formula & space group & case & functional & remark & result \\
\hline
ZrW2MoN2 & P4mm & - & r2SCAN+rVV10 & - & near-Fermi-level density of states (DOS, window half-width ≈ 0.2 eV) 0.624 states/eV per atom \\
Ca2CoCuO4 & Cmmm & - & SCAN+rVV10 & doubtful: it includes the strain energy of another functional's geometry & formation enthalpy -2.1 eV/atom \\
Mg4Sc4Sn4PN11 & P1 & middle pair & r²SCAN & doubtful: the cells may differ in a second way, such as a distortion that only some of them made, so their differences needn't come from the stated change & calculated max. energy gap near EF 2.253 eV; calculated E_LUMO − E_HOMO 2.253 eV \\
Pb7S5SeTe & Cm & - & HSE06 & - & calculated max. energy gap near EF 0.878 eV; calculated E_LUMO − E_HOMO 0.878 eV \\
LiVN2 & I-42d & Sn substituting for V, 1 in 10 & AM05 & - & cell spin magnetic moment 0.946 μ_B; largest local spin magnetic moment μ_spin 0.065 μ_B \\
orthorhombic mercuric oxide & - & Au substituting for Hg (Au_Hg), 1 in 16 & EV93 & - & cell spin magnetic moment 0.999 μ_B; largest local spin magnetic moment μ_spin 0.420 μ_B \\
InGa2As3 & Pmm2 & Al substituting for Ga (site 2 of 3), 1 in 8 & r²SCAN & - & unit cell dimension a 4.105 angstrom; b lattice parameter 12.34 angstrom; cell parameter along the c axis 5.821 angstrom; average distance from the dopant site to its 4 nearest neighbors 2.468 angstrom; per-atom volume change ΔV/V0 0.115 % \\
A15 W3Si & Pm-3n & Zn substituting for Si (Zn_Si), 1 in 8 & HSE12s & - & near-Fermi-level density of states (DOS, window half-width ≈ 0.4 eV) 0.356 states/eV per atom \\
Ca3Au4Sn & R-3m & In substituting for Au (In_Au) (14-fold site), 1 in 16 & r²SCAN & - & unit cell dimension a 5.037 angstrom; cell parameter along the c axis 25.01 angstrom; average distance from the dopant site to its 14 nearest neighbors 3.332 angstrom; per-atom volume change ΔV/V0 1.368 % \\
W3Si4 & I4/mmm & - & AM05 & - & near-Fermi-level density of states (DOS, window half-width ≈ 0.4 eV) 0.207 states/eV per atom \\
Mg2MnCl6 & C2/m & sheet, 2 layers & r2SCAN+rVV10 & - & ionization potential 6.9 eV \\
La6In2N & - & (111)-oriented film, about 12 Å thick (on the ordered crystal's own axes), with Tl for the outermost In & PBEsol & - & E_vac − EF 3.1 eV \\
L12 MnNi3 & Pm-3m & (311) surface, 6.3 Å film & vdW-DF & doubtful: it includes the strain energy of another functional's geometry & surface energy 2.5 J/m^2 \\
TaV2Ru & F-43m & - & PET-OMat-S (machine-learned potential) & - & lowest optical-branch frequency at the BZ center (negative for an imaginary mode) 195.4 cm^-1 \\
Cs2LiPO4 & Cmc21 & - & r²SCAN & - & unit cell dimension a 5.833 angstrom; b lattice parameter 12.10 angstrom; cell parameter along the c axis 8.036 angstrom \\
Sr2Pd3AuGa4 & P-4m2 & Cd substituting for Ga (Cd_Ga) (site 1 of 3), 1 in 16 & r²SCAN & - & near-Fermi-level density of states (DOS, window half-width ≈ 0.4 eV) 0.465 states/eV per atom \\